With a mean-field microkinetic model on RPBE//rev-vdW-DF2 (worse than guessing on published processes), we obtain for thermal ALD of iridium from (1,3-butadiene)(cyclopentadienyl)iridium and (CH3)3CNH2 on Ir(111) (doses: 10 Pa for 2 s then 100 Pa for 10 s, with 5 s purges) (remark: this model missed its lab check; the model has no sink for the precursor's carbon, so any that stays limits growth; no growth of Ir; that may be false, as this functional puts deposition too far uphill) a net Ir growth per cycle (100 °C) of 0.00 atoms/nm² and a net Ir growth per cycle (200 °C) of 0.00 atoms/nm².